GeBi<sub>2</sub>Te<sub>4</sub> (#166), 2D form, 2-layer-thick film by HSE06 => calculated smallest direct gap 0.981 eV [expt.: bulk GeBi2Te4 (R-3m): band gap 0.23 eV]
ordered GaTe<sub>0.5</sub>S<sub>0.5</sub> (#160), 2D form, 2-layer-thick film by HSE06@PBE => calculated smallest direct gap 1.086 eV
InP by PBE0@PBE => calculated smallest direct gap 1.985 eV [expt.: band gap 1.34 eV (zincblende, 300 K, direct)]
Ge<sub>2</sub>NI (#31), 2D form, 1-layer by HSE06@PBE => calculated smallest direct gap 1.476 eV
CoSbO<sub>4</sub> (#74), (110) face, 8.4-Å-thick slab by HSE03 => calculated smallest direct gap 2.720 eV
Nb2S5 (Pmmn), (010) surface, 7.5 Å film by HSE06 (remark: doubtful: the step to a band edge, which was taken from another method's bands, may not hold here) => calculated smallest direct gap 1.320 eV
rock-salt CaSe (Fm-3m), (110) surface, 10.4 Å film by MS2 => calculated smallest direct gap 2.104 eV [expt.: bulk CaSe (NaCl structure, Fm-3m): smallest direct gap 4.9 eV (2 K, at X)]
CdSnS2 (R3m), sheet, 1 layer by PBE+D3(BJ) => calculated smallest direct gap 0.909 eV